DFT results

DFT-r2SCAN predicts that filled β-Mn-type Mo3NPd2 has an intermediate-to-maximum principal plasma frequency ratio of 1, an integrated solar absorptance A_sol of an optically flat surface of 34 %, a luminous transmittance in daylight (200 nm film) of 0.00 %, a plasmonic quality factor −ε1/ε2 at 555 nm of 0.14, a reflectance at 555 nm of 65 % and a ΔR between polarizations at 555 nm of 0 points. DFT-r2SCAN predicts that orthorhombic Al15Rh7Ti8 (Imm2, No. 44) has an intermediate-to-maximum principal plasma frequency ratio of 0.91, an integrated solar absorptance A_sol of an optically flat surface of 47 %, a luminous transmittance in daylight (10 nm film) of 27 %, a plasmonic quality factor −ε1/ε2 at 633 nm of 0.00, a reflectance at 633 nm of 50 % and a ΔR between polarizations at 633 nm of 2 points. DFT-r2SCAN predicts that tetragonal Hf2RhTa2 (I4/mmm, No. 139) has an intermediate-to-maximum principal plasma frequency ratio of 1, an integrated solar absorptance A_sol of an optically flat surface of 37 %, a luminous transmittance in daylight (200 nm film) of 0.00 %, a plasmonic quality factor −ε1/ε2 at 555 nm of 0.03, a reflectance at 555 nm of 53 % and a ΔR between polarizations at 555 nm of 2 points. DFT-r2SCAN gives monoclinic C3SiTa6 (P2_1/m, No. 11) an intermediate-to-maximum principal plasma frequency ratio of 0.85, an integrated solar absorptance A_sol of an optically flat surface of 43 %, a luminous transmittance in daylight (10 nm film) of 22 %, a plasmonic quality factor −ε1/ε2 at 633 nm of 0.00, a reflectance at 633 nm of 54 % and a ΔR between polarizations at 633 nm of 5 points.